Sr3Pd2As3 in P21/m, #11, neutral V(Pd), 32-atom cell
functional: OFR2
density of states within about 0.4 eV of the Fermi level: 0.366 states/eV per atom